ZnTe (space group F-43m), slip by 1/6[11-2] on (111), in the glide set, with 2×10²⁰ free holes per cm³; r2SCAN; magnitude of the slip displacement vector: 2.496 Å
Ge (space group Fd-3m), slip by 1/2[1-10] on (111), in the shuffle set, with 2×10²⁰ free holes per cm³; r2SCAN; magnitude of the slip displacement vector: 4.014 Å
titanium (space group P63/mmc), slip by 1/3[1-100] on (0001), under 3% tensile strain along the plane's normal, counting the work against that constant stress; r2SCAN; magnitude of the slip displacement vector: 1.695 Å
SiC (space group F-43m), slip by 1/2[1-10] on (111), in the shuffle set, under 3% tensile strain along the plane's normal, counting the work against that constant stress; r2SCAN; magnitude of the slip displacement vector: 3.080 Å
tantalum monocarbide (space group Fm-3m), slip by 1/2[1-10] on (110); r2SCAN; magnitude of the slip displacement vector: 3.155 Å
hafnium metal (space group P63/mmc), slip by 1/3[1-100] on (0001); r2SCAN; magnitude of the slip displacement vector: 1.847 Å
Mo (space group Im-3m), slip by 1/2[11-1] on (112); r2SCAN; magnitude of the slip displacement vector: 2.729 Å
AlIr (space group Pm-3m), slip by 1/2[1-11] on (110), under 2% tensile biaxial strain in the plane; r2SCAN; magnitude of the slip displacement vector: 2.644 Å
HfB2 (space group P6/mmm), slip by 1/3[2-1-10] on (01-11), between atomic planes 1.43 Å apart; r2SCAN; magnitude of the slip displacement vector: 3.136 Å
aluminium (space group Fm-3m), slip by 1/2[1-10] on (110); r2SCAN; magnitude of the slip displacement vector: 2.825 Å
FeAl (space group Pm-3m), slip by [001] on (100); r2SCAN; magnitude of the slip displacement vector: 2.844 Å
Ru (space group P63/mmc), slip by 1/3[1-100] on (0001), under 2% compressive biaxial strain in the plane; r2SCAN; magnitude of the slip displacement vector: 1.530 Å
boron nitride (space group F-43m), slip by 1/6[11-2] on (111), in the glide set, under 3% compressive strain along the plane's normal, counting the work against that constant stress; r2SCAN; magnitude of the slip displacement vector: 1.474 Å
germanium oxide (space group P42/mnm), slip by [001] on (010), between atomic planes 0.49 Å apart; r2SCAN; magnitude of the slip displacement vector: 2.870 Å
rhenium (space group P63/mmc), slip by 1/3[-12-10] on (10-10), under 2% tensile biaxial strain in the plane; r2SCAN; magnitude of the slip displacement vector: 2.814 Å
indium(III) nitride (space group P63mc), slip by 1/3[2-1-10] on (0001), in the shuffle set; r2SCAN; magnitude of the slip displacement vector: 3.548 Å
moly disilicide (space group I4/mmm), slip by [100] on (001), between atomic planes 1.33 Å apart; r2SCAN; magnitude of the slip displacement vector: 3.202 Å
elemental tin (space group I41/amd), slip by 1/2[1-11] on (110); r2SCAN; magnitude of the slip displacement vector: 4.456 Å
tungsten silicide (space group I4/mmm), slip by [100] on (011), between atomic planes 0.96 Å apart, under 3% compressive strain along the plane's normal, counting the work against that constant stress; r2SCAN; magnitude of the slip displacement vector: 3.211 Å
zinc(II) oxide (space group P63mc), slip by 1/3[-12-10] on (10-10), between atomic planes 1.87 Å apart, with 2×10²⁰ free holes per cm³; r2SCAN; magnitude of the slip displacement vector: 3.236 Å
zirconium boride (space group P6/mmm), slip by 1/3[11-2-3] on (01-11), between atomic planes 1.45 Å apart; r2SCAN; magnitude of the slip displacement vector: 4.758 Å
beryllium (space group P63/mmc), slip by 1/3[-12-10] on (10-10); r2SCAN; magnitude of the slip displacement vector: 2.262 Å
ruthenium monoaluminide (space group Pm-3m), slip by [001] on (110), under 3% tensile strain along the plane's normal, counting the work against that constant stress; r2SCAN; magnitude of the slip displacement vector: 2.983 Å
AuCu3 (space group Pm-3m), slip by 1/2[1-10] on (111), between atomic planes 2.16 Å apart; r2SCAN; magnitude of the slip displacement vector: 2.640 Å
indium(III) phosphide (space group F-43m), slip by 1/2[1-10] on (111), in the glide set; r2SCAN; magnitude of the slip displacement vector: 4.177 Å
niobium(IV) carbide (space group Fm-3m), slip by 1/2[110] on (001); r2SCAN; magnitude of the slip displacement vector: 3.169 Å
nickel disilicide (space group Fm-3m), slip by 1/2[110] on (001), between atomic planes 1.35 Å apart; r2SCAN; magnitude of the slip displacement vector: 3.809 Å
indium(III) arsenide (space group P63mc), slip by 1/3[-12-10] on (10-10), between atomic planes 2.49 Å apart; r2SCAN; magnitude of the slip displacement vector: 4.311 Å
aluminium nitride (space group P63mc), slip by 1/3[1-100] on (0001), in the glide set, under 3% compressive strain along the plane's normal, counting the work against that constant stress; r2SCAN; magnitude of the slip displacement vector: 1.794 Å
TiN (space group Fm-3m), slip by 1/2[1-10] on (110), under 2% tensile biaxial strain in the plane; r2SCAN; magnitude of the slip displacement vector: 3.053 Å
GaP (space group P63mc), slip by 1/3[1-100] on (0001), in the glide set; r2SCAN; magnitude of the slip displacement vector: 2.218 Å
zirconium monocarbide (space group Fm-3m), slip by 1/2[1-10] on (111); r2SCAN; magnitude of the slip displacement vector: 3.332 Å